Calculated properties

Co$_{3}$CuAl (P2/m) by EAM (force field) => bulk modulus 121 GPa
CoPTe (P2$_{1}$/c) by PBEsol => bulk modulus 135 GPa
Zr$_{3}$N$_{2}$ (Immm) by PBEsol => bulk modulus 195 GPa
Ba$_{2}$Cu$_{3}$O$_{5}$ (Immm) by MACE-MPA-0 (machine-learned potential) => bulk modulus 71 GPa
In4SeS3 (P1) by SevenNet-0+D3(BJ) (machine-learned potential) (remark: doubtful: it relaxed to a cell whose proportions differ from the given one's by over 8%) => bulk modulus 36 GPa
SrAu$_{4}$CuGa$_{2}$ (R-3m) by PET-OMat-S (machine-learned potential) => bulk modulus 65 GPa
CoRhSb$_{4}$ (Pc) by PET-OMat-S (machine-learned potential) => bulk modulus 101 GPa
Ca$_{3}$PCl$_{3}$ (Pm-3m) by PBEsol => bulk modulus 44 GPa
RuCo2PtAl4 (R-3m) by PBEsol => bulk modulus 202 GPa
CoPtSe4 (P2/m) by rVV10 => bulk modulus 62 GPa
Ba4SbBiO (I4mm) by PBEsol => bulk modulus 34 GPa
CoSeBr (Pmmn) by rVV10 => bulk modulus 37 GPa
Sn2Ge3C (Imm2) by PBEsol => bulk modulus 69 GPa
MnPt$_{4}$Co$_{4}$ (I4/mmm) by SevenNet-0 (machine-learned potential) => bulk modulus 188 GPa
Hg2Ge2PAs3 (C2) by PBEsol => bulk modulus 64 GPa
Ge$_{3}$Sn$_{2}$Pb$_{3}$ (Fmm2) by SevenNet-l3i5 (machine-learned potential) => bulk modulus 37 GPa